Compound; Symmetry; System; Theory; Remark; Result
trigonal Mg₂CdZn₃Te₆; P3m1; +2.4% biaxial strain in the (0001) plane, other dimensions held; PET-OMat-S (machine-learned potential); -; "energy relative to the unstrained cell 9.609 meV/atom; mean in-plane stress, positive in tension 1.885 GPa"
wurtzite MgSe; P63mc; +2.4% biaxial strain in the (11-20) plane; r²SCAN; -; "energy relative to the unstrained cell 7.155 meV/atom; mean in-plane stress, positive in tension 1.874 GPa"
InSbSeTe2; C2/m; +3% uniaxial strain along [010], other dimensions held; rVV10; -; "energy relative to the unstrained cell 5.478 meV/atom; uniaxial stress, positive in tension 1.787 GPa"
Rh2In2Sn; P-3m1; -3% biaxial strain in the (0001) plane; HSEsol; doubtful; energy relative to the unstrained cell 28.62 meV/atom
theta-tantalum mononitride; -; +0.75% biaxial strain in the (10-10) plane; PET-MAD-S 1.6 (machine-learned potential); -; "energy relative to the unstrained cell 2.533 meV/atom; mean in-plane stress, positive in tension 4.821 GPa"
triclinic Ag₄Zn₂Si₂Se₃S₅; P1; +4.5% uniaxial strain along [100]; r²SCAN; -; "energy relative to the unstrained cell 11.26 meV/atom; uniaxial stress, positive in tension 3.685 GPa"
Sn2Si3Ge3; Pm; +2% uniaxial strain along [001], other dimensions held; SevenNet-0 (machine-learned potential); -; "energy relative to the unstrained cell 2.420 meV/atom; uniaxial stress, positive in tension 1.545 GPa"
orthorhombic Ca₃SiO; Imma; -2.4% uniaxial strain along [010]; GGA-PBEsol; -; "energy relative to the unstrained cell 4.596 meV/atom; uniaxial stress, positive in tension -3.146 GPa"
scheelite calcium tungsten oxide; -; -2% uniaxial strain along [001]; r²SCAN; -; "energy relative to the unstrained cell 1.936 meV/atom; uniaxial stress, positive in tension -2.421 GPa"
cristobalite-type AlPO4; I-4; -3% biaxial strain in the (001) plane, other dimensions held; GGA-PBEsol; -; "energy relative to the unstrained cell 3.816 meV/atom; mean in-plane stress, positive in tension -1.220 GPa"
B1 aluminium nitride; -; -3.6% biaxial strain in the (001) plane, other dimensions held; PET-OMat-S (machine-learned potential); -; "energy relative to the unstrained cell 41.99 meV/atom; mean in-plane stress, positive in tension -26.07 GPa"
hexagonal zinc(II) oxide; P6₃mc; +0.5% biaxial strain in the (11-20) plane; r2SCAN+D4; -; "energy relative to the unstrained cell 0.354 meV/atom; mean in-plane stress, positive in tension 0.975 GPa"